Simulation summary

YAlO3 in Pnma by SCAN → formation enthalpy -3.7 eV atom⁻¹ [experiment: formation enthalpy = -1813.4 kJ/mol (perovskite, 298 K)]
LiFeTiO4 in No. 62 by r2SCAN+U → formation enthalpy -2.4 eV atom⁻¹
Na3ReO4(O2) in No. 140 by r2SCAN → formation enthalpy -1.5 eV atom⁻¹
half-Heusler NbCoSn by r2SCAN → formation enthalpy -0.3 eV atom⁻¹
RbZr2OTe2 in No. 164 by r2SCAN+rVV10 → formation enthalpy -1.4 eV atom⁻¹
Ti3CuSi3 in No. 63 by r2SCAN → formation enthalpy -0.7 eV atom⁻¹
BiAl2O3F3 in No. 157 by r2SCAN+rVV10 → formation enthalpy -3.1 eV atom⁻¹
SrRh in Cmcm by r2SCAN → formation enthalpy -0.2 eV atom⁻¹
Sr2Ni2GeP in No. 36 by r2SCAN → formation enthalpy -0.8 eV atom⁻¹
Cs2CaO2 in No. 72 by r2SCAN+rVV10 → formation enthalpy -1.9 eV atom⁻¹
Na3LaH2O2 in I4/mmm by HSE06 → formation enthalpy -1.4 eV atom⁻¹
zinc tin diphosphide in No. 157 by r2SCAN+rVV10 → formation enthalpy -0.2 eV atom⁻¹ [experiment: ZnSnP2 (I-42d): formation enthalpy = -86.6 kJ/mol, or -0.224 eV/atom]
Pd6AsS in C2 by HSE06 → formation enthalpy -0.4 eV atom⁻¹
NaLiCu2Si4O12 in C2/m by r2SCAN+U → formation enthalpy -2.3 eV atom⁻¹
KPa3O8 in R-3m by r2SCAN+rVV10 → formation enthalpy -3.6 eV atom⁻¹
TmMoO4Br in No. 12 by r2SCAN → formation enthalpy -2.7 eV atom⁻¹